LAK on r2SCAN geometries gives an O atom (bonded to 1 In, 1 Ga and 1 Zn; 2.81 Å from the defect) at interstitial H (charge -1; as a hydroxyl; nearest metals Zn at 2.5 Å, Zn at 2.5 Å, Ga at 2.7 Å, In at 2.9 Å and Ga at 3.0 Å) in amorphous InGaZnO4 (remark: such values missed their lab check; a learned potential made the glass; it may ionize in a larger cell; metals trap two of the electrons, and in HSE06 such forms are almost never as stable as charge +1) a C_Q(¹⁷O) of 4.45 MHz.